At the DFT (r2SCAN) level, a pair made of interstitial O and a Ti atom occupying a Ga lattice site in β-Ga₂O₃ [C2/m] (charge +1, at a 6-fold site of Ga and a 3-fold site of O, C1 symmetry, atom: the defect's O, with 1 O, 1 Ti and 1 Ga as neighbours) shows a highest local vibrational mode (LVM) frequency with only this atom allowed to move of 608 cm⁻¹, a ν̃_E (intermediate-stiffness axis, all other atoms fixed) of 423 cm⁻¹ and an Einstein-oscillator wavenumber ν̃_E for one atom vibrating along its axis of smallest force constant in an otherwise rigid lattice of 304 cm⁻¹.
According to RPBE + defect scattering theory, a W atom occupying an Al lattice site in cubic RhAl [Pm3̄m] (remark: not checked against measurements) has a residual resistivity per atomic percent in the dilute limit of 33.8 μΩ cm per at.%.